First-principles data

## Zr2Ti3CrN6 (Amm2), neutral N vacancy (site 5 of 6), 24-atom cell, from the pure elements
HSE results
remark: doubtful: it includes the strain energy of another functional's geometry
formation energy E$_{f}$: 2.63 eV

## VF3 (Pm-3m), neutral Cu interstitial, 32-atom cell, F-rich
GGA-PBEsol results
formation energy E$_{f}$: 3.09 eV